DFT results

At the r²SCAN level, orthorhombic BaRh<sub>3</sub>Pb<sub>6</sub> (Cmcm) shows a Drude plasma frequency of 3.11 eV, a root-mean-square Fermi velocity of 4.78 ×10⁵ m/s, an electrical resistivity times electron MFP of 26.3 ×10⁻¹⁶ Ω m², a lowest plasma frequency ω<sub>p</sub> of 1.24 eV, a maximum plasma energy ħω_p of 4.37 eV and a ρλ product along the best axis of 14.0 ×10⁻¹⁶ Ω m².
According to r²SCAN, hexagonal La<sub>2</sub>Pt<sub>3</sub>Ga<sub>6</sub> (P-62m) has a Drude plasma frequency of 3.80 eV, a root-mean-square Fermi velocity of 4.94 ×10⁵ m/s, an electrical resistivity times electron MFP of 17.8 ×10⁻¹⁶ Ω m², a lowest plasma frequency ω<sub>p</sub> of 3.32 eV, a maximum plasma energy ħω_p of 4.61 eV and a ρλ product along the best axis of 10.9 ×10⁻¹⁶ Ω m².